Computed values

We ran DFT-HSE06 on an Al2GaAs3(100) slab in Pmn21, no. 31 (6.0 Å thick film) and found that its conduction band minimum below the vacuum level is 4.80 eV.

When a sheet of InGaTe2 in P3m1 (1 layer) is calculated with PBEsol+D3 (remark: doubtful), the conduction band minimum below the vacuum level is 3.77 eV.